Calculated properties

With DFT-PBEsol, we obtain for grain boundary diffusion of N along the Σ5 (310)[001] symmetric tilt grain boundary in fcc Rh (remark: the same calculation in r2SCAN missed its lab check) an energy of substitutional N above the most favourable N configuration there of 1.63 eV. Calculations on grain-boundary diffusion of N along the Σ11 (113)[1$\bar{1}$0] symmetric tilt boundary of fcc Ir with DFT (r2SCAN) (remark: this method missed its lab check) yield an energy of substitutional N above the most favourable N configuration there of 0.80 eV and a relative energy of interstitial N, referenced to the most stable N state there of 0.00 eV. Calculations on N diffusion along the coincidence interface of Rh(111) with N-terminated TiN(111) (16:13 coincidence cell, rotation angle 13.9°, TiN strained by -0.4% and -0.4%) with DFT-PBEsol (remark: the same calculation in r2SCAN missed its lab check; an idealized interface) yield an energy of substitutional N above the most favourable N configuration there of 0.00 eV and a relative energy of interstitial N, referenced to the most stable N state there of 0.04 eV. With RPBE, we obtain for N diffusion along the coincidence interface of Mo(110) with Ru(0001) (15:16 coincidence cell, rotation angle 24.7°, Ru strained by 3% and 0.9%) (remark: the same calculation in r2SCAN missed its lab check; an idealized interface) an energy of substitutional N above the most favourable N configuration there of 0.72 eV and a relative energy of interstitial N, referenced to the most stable N state there of 0.00 eV.